Task: estimate the r²SCAN result for ordered Hf₀.₅Ti₀.₅Ge₂(110) (C2/m) (film 11.8 angstroms in thickness).
Answer: average DOS within approximately ±0.2 eV of the Fermi level 0.587 states/eV per atom

Task: estimate the optB88-vdW result for a neutral Zr antisite on the Sb site (Zr_Sb) (4-fold site) in zirconium platinum antimonide Zr₃Pt₄Sb₄ (I-42m) (33-atom supercell, referenced to the pure elements) (remark: doubtful: it includes the strain energy of another functional's geometry).
Answer: formation energy E_f 1.44 eV